Relaxed structures from a DFT study of these cases:
- an O vacancy with added 2 H near the interface of amorphous Al2O3 on SnO(001)
- an O vacancy near the interface of amorphous Al2O3 on SnO(001)

They can include metastable forms and reference structures, such as a clean host or a free molecule. Learned potentials proposed many of the starting structures, and made any amorphous part.

A periodic cell (Al50H2O122Sn48, charge +2), relaxed in r2SCAN+rVV10:
222
Lattice="10.7281 0 0 0 10.7281 0 0 0 28.4067" pbc="T T T"
Sn 7.034 1.983 1.637
Sn 4.49 4.606 1.639
Sn 9.911 4.729 1.609
Sn 7.137 7.399 1.616
Sn 9.701 10.101 1.62
Sn 1.702 1.986 1.673
Sn 1.827 7.394 1.809
Sn 4.295 9.96 1.837
O 8.488 3.394 2.692
O 5.629 0.594 2.837
O 0.271 0.711 2.849
O 3.213 5.967 2.834
O 5.891 5.962 2.762
O 8.574 6.078 2.766
O 0.359 8.773 2.783
O 2.935 0.618 2.936
O 8.296 0.73 2.892
O 3.12 3.289 2.865
O 5.801 3.279 2.935
O 0.43 3.396 2.91
O 0.543 6.087 2.899
O 5.73 8.635 2.874
O 8.415 8.765 2.872
O 3.033 8.632 3.149
Sn 9.719 2.061 3.945
Sn 7.211 4.684 3.899
Sn 9.803 7.409 3.945
Sn 4.386 1.964 4.009
Sn 1.821 4.658 3.996
Sn 4.513 7.247 4.027
Sn 1.594 10.071 4.046
Sn 7.053 10.054 3.986
Sn 7.057 1.954 6.432
Sn 1.684 1.918 6.489
Sn 4.503 4.57 6.455
Sn 9.888 4.649 6.464
Sn 1.791 7.29 6.51
Sn 7.163 7.341 6.487
Sn 4.351 9.913 6.493
Sn 9.725 9.992 6.506
O 2.972 0.529 7.638
O 5.666 0.558 7.582
O 3.106 3.221 7.613
O 8.49 3.316 7.558
O 3.201 5.899 7.627
O 5.884 5.942 7.617
O 8.568 6.009 7.613
O 0.377 8.646 7.647
O 0.283 0.61 7.696
O 8.33 0.646 7.653
O 5.801 3.247 7.728
O 0.422 3.283 7.741
O 0.53 5.962 7.717
O 5.75 8.626 7.701
O 3.075 8.572 7.787
O 8.42 8.698 7.773
Sn 7.201 4.626 8.739
Sn 4.385 1.876 8.755
Sn 9.707 1.962 8.759
Sn 1.845 4.588 8.775
Sn 4.488 7.219 8.784
Sn 9.832 7.3 8.803
Sn 1.682 9.964 8.805
Sn 7.031 10.038 8.778
Sn 9.924 4.503 11.239
Sn 4.537 4.56 11.18
Sn 1.88 7.265 11.237
Sn 9.689 9.947 11.222
Sn 1.694 1.785 11.257
Sn 7.042 1.805 11.314
Sn 7.103 7.21 11.312
Sn 4.337 9.845 11.424
O 3.274 5.881 12.282
O 0.379 8.59 12.306
O 0.226 0.547 12.35
O 8.271 0.486 12.412
O 3.373 3.125 12.361
O 8.442 3.222 12.422
O 5.991 5.633 12.433
O 0.586 5.914 12.372
O 8.64 5.902 12.443
O 0.509 3.198 12.469
O 5.748 8.5 12.523
O 8.461 8.546 12.544
O 2.874 0.475 12.585
O 5.587 0.566 12.563
O 3.032 8.528 12.691
Sn 9.926 7.251 13.373
Sn 1.944 4.511 13.5
Sn 9.782 1.871 13.626
Sn 7.409 4.66 13.694
Sn 4.407 7.162 13.74
Sn 1.559 9.877 13.706
Sn 7.073 9.886 13.673
Sn 4.17 1.704 13.763
O 10.519 4.616 15.564
H 7.027 1.68 15.682
H 6.426 2.105 15.827
Al 10.459 6.578 15.892
O 1.569 6.3 16.003
O 3.145 8.833 16.294
Al 1.403 4.58 16.518
O 0.16 8.245 16.614
O 2.63 3.488 16.875
O 8.974 6.099 16.862
Al 1.954 7.761 16.921
Al 9.565 4.423 17.065
O 8.919 0.082 17.237
O 0.59 1.661 17.206
O 8.677 3.006 17.517
Al 3.906 9.83 17.497
O 5.863 4.066 17.599
Al 9.903 9.329 17.596
O 3.448 0.754 17.748
Al 2.226 2.027 17.714
Al 9.736 1.553 17.825
O 8.342 8.571 17.897
O 5.681 9.438 17.904
O 0.324 4.756 17.997
Al 7.362 10.252 18.132
Al 7.006 3 18.33
Al 8.381 6.885 18.341
O 4.362 6.757 18.406
O 6.738 1.262 18.645
O 1.74 7.142 18.595
O 6.772 6.664 18.841
Al 5.555 7.938 18.915
Al 5.782 5.157 18.968
O 3.027 9.378 18.983
O 10.727 9.463 19.165
Al 0.524 5.956 19.339
O 9.618 1.28 19.539
O 9.477 6.21 19.536
O 2.235 1.978 19.573
Al 3.265 6.201 19.637
O 7.12 4.107 19.748
Al 3.028 0.311 19.763
Al 1.602 8.611 19.882
O 7.705 10.145 19.913
O 1.928 5.039 20.107
Al 6.449 0.811 20.418
O 4.604 5.195 20.364
Al 9.553 10.105 20.411
O 4.579 0.617 20.582
O 5.696 8.434 20.641
Al 2.116 3.335 20.73
O 0.562 7.309 20.727
Al 9.998 2.064 21.021
O 3.01 7.412 20.961
O 1.923 10.039 21.025
Al 9.418 6.71 21.323
O 8.951 8.496 21.259
O 6.26 2.331 21.365
O 0.595 3.091 21.524
Al 7.263 3.919 21.529
Al 7.237 9.035 21.489
O 3.58 3.205 21.724
O 10.072 0.438 21.778
O 8.865 3.185 21.78
O 7.868 5.84 21.845
Al 4.637 1.828 21.907
Al 4.473 7.961 21.858
Al 1.489 6.475 22.043
O 6.869 10.713 22.052
Al 4.353 4.877 22.167
O 10.59 5.622 22.3
O 4.991 6.527 22.676
Al 2.11 9.532 22.694
O 2.637 5.327 22.836
Al 10.12 3.94 22.884
O 3.869 9.252 22.909
O 6.026 4.358 22.957
Al 6.732 6.372 23.101
O 6.905 8.27 23.051
O 1.498 7.897 23.18
Al 10.505 0.616 23.493
O 4.396 1.113 23.498
Al 7.39 0.646 23.568
O 1.371 10.662 23.791
O 10.509 2.338 23.872
O 7.298 2.304 24.082
O 8.954 10.718 24.078
O 9.118 4.44 24.297
Al 4.677 10.013 24.301
Al 5.87 3.389 24.627
O 4.003 3.711 24.584
Al 2.661 4.864 24.572
O 7.142 6.657 24.809
O 6.42 10.432 24.781
Al 1.452 7.487 24.889
Al 6.938 8.47 24.861
Al 3.737 1.873 25.033
O 1.075 4.341 25.14
O 5.139 8.443 25.225
Al 8.39 3.025 25.385
O 2.895 6.475 25.357
O 10.678 6.763 25.428
Al 0.494 2.585 25.523
O 3.599 10.642 25.571
Al 1.683 0.047 25.749
O 2.102 1.876 25.651
Al 10.093 5.066 25.652
O 5.293 2.069 25.836
O 1.417 8.957 25.763
O 10.694 0.629 25.928
O 6.982 4.059 25.863
Al 9.095 10.637 25.866
O 8.479 8.896 25.993
Al 7.067 5.742 26.314
Al 4.324 7.232 26.257
Al 6.316 0.776 26.383
O 8.021 1.216 26.392
O 9.86 3.361 26.407
Al 9.602 7.588 26.639
O 8.774 6.013 26.832
O 5.552 6.261 26.977
Al 3.885 10.021 27.305
O 3.414 8.268 27.391
Al 1.601 8.732 27.539
O 5.509 10.555 27.563
O 2.144 10.444 27.652
O 10.694 8.178 27.871

A periodic cell (Al50H2O122Sn48, charge +3, net moment 1 μB), relaxed in r2SCAN+rVV10:
222
Lattice="10.7281 0 0 0 10.7281 0 0 0 28.4067" pbc="T T T"
Sn 1.784 1.902 1.718
Sn 7.117 1.89 1.702
Sn 4.493 4.548 1.711
Sn 9.903 4.643 1.679
Sn 7.15 7.297 1.692
Sn 9.79 10.001 1.672
Sn 1.843 7.293 1.857
Sn 4.396 9.887 1.874
O 8.525 3.297 2.814
O 5.742 0.512 2.917
O 0.388 0.623 2.909
O 0.464 3.307 2.935
O 3.198 5.891 2.947
O 5.87 5.888 2.864
O 8.553 5.979 2.87
O 0.414 8.683 2.878
O 8.473 8.667 2.908
O 3.052 0.547 2.993
O 8.406 0.633 2.968
O 3.154 3.22 2.959
O 5.835 3.201 2.951
O 0.52 5.996 2.961
O 5.793 8.559 2.969
O 3.088 8.564 3.161
Sn 9.806 1.964 4.006
Sn 7.209 4.588 3.983
Sn 9.825 7.32 4.013
Sn 7.143 9.964 4.048
Sn 4.459 1.894 4.064
Sn 1.82 4.57 4.063
Sn 4.522 7.192 4.101
Sn 1.691 9.991 4.093
Sn 1.778 1.859 6.516
Sn 7.15 1.855 6.482
Sn 4.506 4.532 6.485
Sn 9.887 4.561 6.498
Sn 1.808 7.232 6.525
Sn 7.174 7.245 6.51
Sn 4.446 9.883 6.53
Sn 9.812 9.917 6.522
O 5.784 0.503 7.644
O 3.154 3.188 7.648
O 8.528 3.21 7.619
O 5.862 5.875 7.645
O 8.54 5.897 7.649
O 0.41 0.534 7.675
O 3.101 0.508 7.683
O 8.458 0.534 7.679
O 0.473 3.214 7.695
O 5.843 3.189 7.656
O 0.505 5.891 7.691
O 3.181 5.867 7.651
O 3.124 8.546 7.73
O 0.431 8.579 7.666
O 5.803 8.554 7.691
O 8.482 8.585 7.707
Sn 4.474 1.851 8.794
Sn 9.814 1.874 8.802
Sn 1.847 4.537 8.808
Sn 7.196 4.54 8.773
Sn 4.497 7.183 8.819
Sn 9.853 7.228 8.82
Sn 1.764 9.906 8.831
Sn 7.129 9.924 8.822
Sn 7.182 1.75 11.318
Sn 1.813 1.769 11.324
Sn 9.897 4.448 11.287
Sn 4.547 4.543 11.266
Sn 1.892 7.221 11.295
Sn 9.788 9.897 11.29
Sn 7.128 7.165 11.357
Sn 4.413 9.875 11.445
H 5.887 3.168 11.582
O 0.362 0.499 12.382
O 3.361 3.124 12.413
O 0.574 5.84 12.38
O 3.252 5.859 12.368
O 8.633 5.861 12.358
O 0.406 8.518 12.369
O 8.424 0.43 12.479
O 5.749 0.598 12.538
O 0.521 3.149 12.471
O 8.44 3.152 12.464
O 5.948 5.685 12.5
O 5.785 8.526 12.543
O 8.473 8.498 12.537
O 3.031 0.448 12.55
O 3.086 8.511 12.632
Sn 9.9 7.16 13.386
Sn 1.926 4.476 13.56
Sn 9.857 1.825 13.669
H 5.89 3.142 13.725
Sn 1.689 9.875 13.726
Sn 7.133 9.87 13.699
Sn 4.386 1.787 13.836
Sn 7.293 4.54 13.798
Sn 4.451 7.156 13.76
O 10.504 4.597 15.608
Al 10.432 6.558 15.923
O 1.542 6.282 16.043
O 3.113 8.824 16.338
Al 1.374 4.567 16.578
O 0.13 8.236 16.629
O 2.609 3.481 16.923
O 8.954 6.09 16.902
Al 1.921 7.749 16.953
Al 9.533 4.411 17.097
O 0.555 1.667 17.236
O 8.888 0.071 17.261
O 8.627 2.992 17.517
Al 3.875 9.818 17.54
O 5.826 4.075 17.62
Al 9.874 9.32 17.619
O 3.401 0.738 17.814
Al 9.696 1.548 17.842
Al 2.19 2.022 17.758
O 8.314 8.565 17.935
O 5.651 9.43 17.94
O 0.287 4.737 18.048
Al 7.332 10.245 18.161
Al 6.963 2.999 18.345
Al 8.354 6.878 18.377
O 4.34 6.738 18.451
O 1.708 7.134 18.631
O 6.701 1.259 18.664
O 6.745 6.663 18.883
Al 5.744 5.162 18.993
Al 5.526 7.933 18.955
O 3.014 9.358 19.035
O 10.699 9.463 19.19
Al 0.491 5.95 19.378
O 9.579 1.289 19.559
O 2.199 1.978 19.619
O 9.448 6.209 19.578
Al 3.236 6.194 19.68
Al 3.003 0.309 19.789
O 7.087 4.103 19.77
Al 1.569 8.61 19.914
O 7.672 10.149 19.946
O 1.895 5.039 20.159
Al 6.42 0.813 20.444
O 4.577 5.189 20.409
Al 9.52 10.106 20.432
O 4.552 0.617 20.619
O 5.67 8.429 20.684
Al 2.085 3.332 20.775
O 0.532 7.312 20.766
Al 9.961 2.077 21.036
O 2.98 7.401 21.008
O 1.889 10.038 21.06
O 8.923 8.503 21.295
O 6.236 2.332 21.4
Al 9.393 6.717 21.358
Al 7.209 9.037 21.526
O 0.562 3.088 21.571
Al 7.233 3.925 21.55
O 10.033 0.449 21.797
O 3.548 3.203 21.776
O 8.833 3.19 21.818
Al 4.612 1.829 21.939
O 7.842 5.842 21.884
Al 4.444 7.954 21.894
Al 1.466 6.473 22.075
O 6.841 10.715 22.092
Al 4.328 4.877 22.207
O 10.564 5.626 22.343
O 4.967 6.527 22.725
Al 2.082 9.53 22.724
Al 10.092 3.944 22.915
O 2.612 5.329 22.885
O 3.841 9.248 22.949
O 6.004 4.356 22.999
Al 6.709 6.375 23.141
O 6.883 8.276 23.098
O 1.473 7.897 23.22
Al 10.478 0.628 23.497
O 4.381 1.115 23.537
Al 7.375 0.651 23.6
O 1.335 10.662 23.826
O 10.478 2.339 23.926
O 8.942 0 24.122
O 7.285 2.304 24.135
O 9.107 4.449 24.345
Al 4.663 10.023 24.32
O 3.986 3.717 24.634
Al 2.643 4.867 24.615
Al 5.856 3.394 24.664
O 6.405 10.436 24.824
O 7.118 6.663 24.857
Al 1.441 7.489 24.924
Al 6.921 8.476 24.902
Al 3.72 1.888 25.063
O 1.064 4.342 25.203
O 5.121 8.459 25.291
Al 8.378 3.039 25.42
O 2.883 6.48 25.407
O 10.674 6.768 25.491
Al 0.474 2.586 25.57
O 3.571 10.636 25.593
O 2.085 1.874 25.685
Al 10.089 5.068 25.695
Al 1.657 0.056 25.756
O 1.401 8.965 25.803
O 5.272 2.069 25.879
O 6.965 4.064 25.909
Al 9.083 10.647 25.905
O 10.682 0.632 26.013
O 8.476 8.902 26.051
Al 4.314 7.226 26.303
Al 6.298 0.776 26.416
Al 7.056 5.748 26.36
O 8.001 1.209 26.457
O 9.842 3.367 26.459
Al 9.597 7.594 26.69
O 8.76 6.025 26.894
O 5.547 6.271 27.047
Al 3.873 10.011 27.292
O 3.396 8.26 27.449
Al 1.593 8.745 27.561
O 5.474 10.577 27.619
O 2.155 10.439 27.721
O 10.703 8.168 27.943

A periodic cell (Al50H2O122Sn48, charge +4), relaxed in r2SCAN+rVV10:
222
Lattice="10.7281 0 0 0 10.7281 0 0 0 28.4067" pbc="T T T"
Sn 9.947 4.632 1.736
Sn 7.188 7.28 1.743
Sn 9.797 10.007 1.743
Sn 1.814 1.913 1.776
Sn 7.159 1.88 1.756
Sn 4.548 4.546 1.756
Sn 1.86 7.31 1.872
Sn 4.403 9.897 1.888
O 5.761 0.508 2.939
O 8.574 3.279 2.862
O 3.236 5.907 2.948
O 5.918 5.878 2.924
O 8.598 5.96 2.916
O 0.427 8.68 2.918
O 0.407 0.624 2.952
O 3.076 0.556 3.036
O 8.432 0.614 3.028
O 3.208 3.232 2.99
O 5.888 3.193 2.993
O 0.515 3.308 2.99
O 0.563 5.994 2.99
O 5.799 8.556 2.967
O 8.482 8.646 2.96
O 3.104 8.574 3.167
Sn 7.255 4.574 4.037
Sn 4.498 1.891 4.104
Sn 9.844 1.958 4.067
Sn 1.874 4.586 4.096
Sn 4.545 7.2 4.124
Sn 9.862 7.309 4.061
Sn 7.143 9.947 4.09
Sn 1.719 9.987 4.136
Sn 7.186 1.835 6.544
Sn 9.962 4.542 6.54
Sn 7.225 7.212 6.542
Sn 1.837 1.855 6.557
Sn 4.592 4.513 6.553
Sn 1.871 7.227 6.56
Sn 4.462 9.88 6.56
Sn 9.832 9.908 6.554
O 0.43 0.53 7.691
O 3.11 0.499 7.735
O 5.802 0.484 7.673
O 8.475 0.516 7.743
O 0.552 3.207 7.739
O 3.233 3.184 7.689
O 5.922 3.171 7.747
O 8.601 3.192 7.655
O 5.951 5.846 7.722
O 0.586 5.883 7.73
O 3.269 5.867 7.691
O 8.625 5.874 7.686
O 5.828 8.528 7.668
O 0.462 8.57 7.675
O 8.511 8.554 7.741
O 3.155 8.545 7.782
Sn 9.868 1.858 8.835
Sn 1.926 4.537 8.845
Sn 7.288 4.518 8.83
Sn 9.909 7.215 8.842
Sn 4.518 1.823 8.87
Sn 4.561 7.192 8.858
Sn 1.775 9.897 8.867
Sn 7.143 9.881 8.854
Sn 10.185 4.411 11.302
Sn 7.365 1.851 11.41
Sn 2.002 7.299 11.442
Sn 9.753 9.838 11.388
Sn 7.194 7.163 11.455
Sn 4.653 4.392 11.579
Sn 1.922 1.54 11.865
Sn 4.429 9.873 12.04
O 0.384 8.443 12.266
O 8.805 3.096 12.393
O 0.727 5.827 12.426
O 8.746 5.767 12.426
O 0.129 0.53 12.457
O 3.393 5.864 12.524
H 6.297 2.958 12.627
O 0.767 3.159 12.595
O 8.115 0.433 12.748
O 6.078 5.656 12.659
O 5.837 8.42 12.726
O 8.502 8.459 12.653
O 3.651 3.1 12.985
O 3.095 8.547 13.08
Sn 9.998 7.138 13.401
O 5.233 0.193 13.689
Sn 7.537 4.44 13.7
Sn 2.041 4.506 13.688
O 2.526 0.807 13.831
Sn 9.868 1.772 13.801
Sn 4.606 7.012 13.943
Sn 7.171 9.761 14.041
Sn 1.699 9.613 14.48
Sn 4.156 1.694 14.593
H 5.245 2.709 15.415
O 10.522 4.67 15.552
Al 10.483 6.655 15.942
O 1.636 6.325 16.146
O 3.124 8.847 16.156
Al 1.365 4.586 16.486
O 10.654 8.287 16.533
O 3.483 0.873 16.612
O 2.597 3.476 16.793
O 8.904 6.093 16.829
Al 9.516 4.44 16.997
O 0.568 1.544 17.128
Al 2.553 7.483 17.097
O 8.813 0.082 17.197
Al 3.862 10.014 17.265
O 8.649 2.983 17.414
Al 2.229 1.93 17.457
Al 9.752 9.305 17.546
O 5.804 3.981 17.591
Al 9.704 1.523 17.739
O 5.562 9.524 17.802
O 8.162 8.586 17.929
O 0.26 4.737 17.983
Al 7.273 10.28 18.078
O 4.01 7.102 18.18
Al 7.019 2.947 18.255
Al 8.246 6.877 18.264
O 6.629 1.256 18.586
O 6.558 6.625 18.619
O 1.609 7.247 18.6
O 2.837 9.78 18.711
Al 5.465 7.999 18.768
Al 5.843 5.029 18.969
O 10.58 9.489 19.13
O 2.397 1.904 19.315
Al 0.425 5.976 19.286
O 9.521 1.304 19.459
O 9.369 6.261 19.483
Al 3.18 6.298 19.586
O 7.169 4.077 19.699
Al 1.393 8.682 19.769
O 7.61 10.183 19.877
Al 2.918 0.293 19.962
O 1.912 5.074 19.981
O 4.572 5.332 20.188
Al 6.397 0.821 20.382
Al 9.433 10.137 20.367
Al 2.134 3.328 20.477
O 5.629 8.44 20.514
O 4.524 0.621 20.594
O 0.477 7.325 20.704
Al 9.972 2.08 20.924
O 2.971 7.494 20.885
O 1.848 9.996 20.996
O 8.861 8.519 21.225
O 6.244 2.352 21.3
O 0.643 3.026 21.28
Al 9.352 6.736 21.27
Al 7.154 9.054 21.432
O 3.583 3.259 21.521
Al 7.264 3.922 21.508
O 10.023 0.458 21.702
O 8.871 3.199 21.731
O 7.81 5.846 21.792
Al 4.44 7.996 21.791
Al 4.622 1.891 21.873
Al 1.415 6.478 22.004
O 6.791 10.726 22.019
Al 4.296 4.913 22.059
O 10.54 5.598 22.226
O 4.936 6.537 22.571
Al 2.049 9.492 22.682
O 2.599 5.341 22.751
O 3.817 9.276 22.85
Al 10.071 3.955 22.863
O 5.959 4.369 22.871
Al 6.664 6.384 23.044
O 6.782 8.284 22.982
O 1.441 7.876 23.152
Al 10.463 0.645 23.417
O 4.342 1.162 23.441
Al 7.331 0.674 23.523
O 1.319 10.668 23.725
O 10.543 2.375 23.756
O 8.904 0.038 24.011
O 7.242 2.338 24.023
Al 4.627 10.033 24.248
O 9.054 4.448 24.252
O 3.949 3.727 24.509
Al 2.615 4.886 24.5
Al 5.809 3.412 24.576
O 7.082 6.677 24.748
O 6.366 10.452 24.735
Al 6.872 8.488 24.809
Al 1.399 7.491 24.868
Al 3.684 1.9 24.985
O 1.019 4.375 25.058
O 5.073 8.467 25.184
O 2.85 6.488 25.308
Al 0.452 2.617 25.446
Al 8.314 3.042 25.365
O 10.619 6.782 25.387
O 3.543 10.666 25.507
O 2.052 1.901 25.6
Al 10.03 5.088 25.606
Al 1.628 0.077 25.689
O 1.369 8.983 25.709
O 10.64 0.662 25.846
O 5.24 2.092 25.785
O 6.914 4.089 25.813
Al 9.042 10.664 25.797
O 8.434 8.921 25.937
Al 4.267 7.253 26.227
Al 6.255 0.798 26.343
O 7.962 1.243 26.333
O 9.814 3.372 26.34
Al 7.012 5.772 26.27
Al 9.554 7.609 26.605
O 8.719 6.034 26.784
O 5.507 6.299 26.94
Al 3.828 10.044 27.238
O 3.35 8.29 27.364
Al 1.548 8.769 27.484
O 5.438 10.591 27.527
O 2.101 10.472 27.608
O 10.668 8.179 27.836

A periodic cell (Al50H2O122Sn48), relaxed in r2SCAN+rVV10:
222
Lattice="10.7281 0 0 0 10.7281 0 0 0 28.4067" pbc="T T T"
Sn 7.085 2.144 1.605
Sn 4.513 4.848 1.626
Sn 9.962 4.84 1.593
Sn 7.171 7.557 1.588
Sn 9.739 10.207 1.618
Sn 1.755 2.158 1.679
Sn 4.298 10.207 1.831
Sn 1.844 7.576 1.853
O 8.54 3.495 2.673
O 8.61 6.181 2.702
O 0.319 0.828 2.788
O 5.66 0.819 2.808
O 8.342 0.829 2.822
O 3.169 3.526 2.82
O 5.854 3.499 2.834
O 5.923 6.186 2.771
O 0.374 8.892 2.822
O 5.746 8.864 2.769
O 0.485 3.508 2.902
O 0.575 6.199 2.855
O 3.244 6.216 2.852
O 8.432 8.861 2.857
O 2.978 0.858 2.975
O 3.057 8.874 3.107
Sn 9.764 2.17 3.93
Sn 7.25 4.841 3.877
Sn 9.812 7.511 3.948
Sn 4.45 2.211 4.001
Sn 1.853 4.823 4.001
Sn 4.565 7.496 4.019
Sn 7.078 10.21 3.958
Sn 1.626 10.256 4.067
Sn 9.914 4.732 6.433
Sn 4.563 4.881 6.439
Sn 1.777 2.087 6.468
Sn 7.145 2.123 6.456
Sn 1.871 7.499 6.454
Sn 7.223 7.536 6.464
Sn 9.802 10.091 6.486
Sn 4.448 10.233 6.489
O 3.17 3.519 7.497
O 0.572 6.067 7.549
O 5.844 8.914 7.549
O 0.401 0.69 7.605
O 8.439 0.733 7.607
O 8.546 3.406 7.609
O 5.873 3.548 7.597
O 8.61 6.091 7.565
O 3.247 6.204 7.645
O 5.934 6.23 7.632
O 0.465 8.742 7.604
O 3.154 8.873 7.641
O 3.074 0.836 7.706
O 5.754 0.861 7.651
O 0.482 3.378 7.666
O 8.523 8.771 7.743
Sn 1.868 4.801 8.689
Sn 7.255 4.826 8.709
Sn 9.828 2.042 8.762
Sn 4.455 2.222 8.75
Sn 9.917 7.397 8.769
Sn 4.557 7.527 8.794
Sn 1.773 10.129 8.783
Sn 7.126 10.186 8.785
H 2.568 4.361 11.009
Sn 5.127 4.706 11.123
Sn 1.789 1.857 11.33
Sn 9.928 4.501 11.253
Sn 7.157 7.611 11.276
Sn 9.868 9.92 11.324
Sn 7.194 2.021 11.357
Sn 2.041 7.441 11.485
Sn 4.522 10.433 11.516
O 3.009 3.932 11.777
O 8.558 5.93 12.3
O 0.475 0.449 12.398
O 8.504 0.545 12.388
O 0.471 3.106 12.417
O 0.541 5.799 12.377
O 5.814 6.413 12.417
O 5.994 9.129 12.355
O 8.562 3.23 12.512
O 0.515 8.512 12.535
O 8.594 8.59 12.632
O 3.267 9.06 12.611
O 5.872 1.056 12.816
O 3.054 1.053 12.876
O 3.007 6.479 13.068
Sn 7.113 4.72 13.441
Sn 9.904 7.133 13.368
Sn 9.893 1.906 13.641
Sn 2.019 4.661 13.554
Sn 7.246 10.163 13.724
H 4.526 3.415 13.818
Sn 4.595 7.628 13.817
Sn 1.776 10.123 13.804
Sn 4.477 1.711 14.378
O 10.425 4.426 15.603
Al 10.346 6.398 15.864
O 1.453 6.114 16.059
O 3.034 8.658 16.389
Al 1.307 4.382 16.515
O 0.06 8.075 16.64
O 2.547 3.32 16.944
O 8.896 5.931 16.904
Al 1.827 7.584 16.935
Al 9.478 4.258 17.089
O 0.5 1.504 17.29
O 8.838 10.655 17.283
O 8.568 2.848 17.542
Al 3.822 9.664 17.541
O 5.735 3.909 17.649
Al 9.825 9.175 17.611
Al 2.129 1.873 17.787
O 3.328 0.574 17.872
Al 9.633 1.404 17.855
O 8.266 8.418 17.937
O 5.603 9.283 17.941
O 0.238 4.561 18.044
Al 7.281 10.092 18.145
Al 6.902 2.856 18.347
Al 8.31 6.729 18.364
O 4.315 6.562 18.462
O 1.673 6.983 18.632
O 6.65 1.113 18.664
O 6.706 6.52 18.89
Al 5.478 7.787 18.948
Al 5.685 5.027 18.992
O 3.019 9.187 19.072
O 10.663 9.322 19.183
Al 0.451 5.787 19.349
O 9.521 1.136 19.578
O 2.155 1.83 19.649
O 9.412 6.071 19.568
Al 3.188 6.045 19.678
Al 2.971 0.155 19.788
O 7.044 3.969 19.766
Al 1.533 8.461 19.905
O 7.628 9.999 19.933
O 1.851 4.892 20.159
Al 6.38 0.668 20.435
O 4.527 5.037 20.418
Al 9.488 9.976 20.423
O 4.516 0.471 20.624
O 5.629 8.284 20.677
Al 2.047 3.191 20.782
O 0.495 7.167 20.761
Al 9.928 1.927 21.048
O 2.943 7.244 21.015
O 1.843 9.887 21.056
Al 9.368 6.58 21.343
O 8.892 8.367 21.282
O 6.195 2.191 21.386
Al 7.196 3.783 21.541
Al 7.176 8.897 21.502
O 0.52 2.954 21.568
O 10.016 0.302 21.804
O 8.795 3.048 21.809
O 3.509 3.059 21.781
Al 4.575 1.686 21.935
O 7.813 5.703 21.868
Al 4.407 7.813 21.891
Al 1.43 6.331 22.072
O 6.818 10.577 22.073
Al 4.288 4.733 22.211
O 10.528 5.484 22.335
O 4.933 6.385 22.719
Al 2.047 9.383 22.72
Al 10.056 3.803 22.91
O 2.574 5.185 22.884
O 3.808 9.114 22.937
O 5.969 4.214 22.982
Al 6.68 6.239 23.12
O 6.854 8.133 23.067
O 1.441 7.751 23.218
Al 10.46 0.48 23.518
O 4.346 0.975 23.528
Al 7.347 0.508 23.584
O 1.321 10.519 23.819
O 10.45 2.2 23.907
O 7.249 2.164 24.102
O 8.909 10.578 24.1
O 9.069 4.3 24.329
Al 4.624 9.875 24.328
Al 5.822 3.25 24.649
O 3.955 3.576 24.621
Al 2.61 4.728 24.619
O 7.105 6.521 24.823
O 6.374 10.295 24.79
Al 1.403 7.35 24.93
Al 6.89 8.335 24.875
Al 3.691 1.729 25.065
O 1.027 4.201 25.189
O 5.092 8.302 25.224
Al 8.342 2.88 25.411
O 2.847 6.341 25.401
O 10.625 6.622 25.449
Al 0.442 2.442 25.557
O 3.562 10.516 25.607
O 2.053 1.738 25.669
Al 10.043 4.926 25.688
O 1.39 8.816 25.806
Al 1.642 10.632 25.792
O 10.649 0.49 25.949
O 5.251 1.932 25.861
O 6.934 3.921 25.881
Al 9.054 10.494 25.889
O 8.427 8.758 26.002
Al 7.022 5.606 26.327
Al 4.28 7.119 26.286
Al 6.282 0.636 26.387
O 7.984 1.084 26.396
O 9.807 3.219 26.437
Al 9.547 7.452 26.661
O 8.724 5.873 26.847
O 5.511 6.135 26.977
O 3.397 8.162 27.426
Al 3.846 9.917 27.371
O 5.508 10.383 27.547
Al 1.559 8.605 27.605
O 2.089 10.329 27.663
O 10.633 8.054 27.874
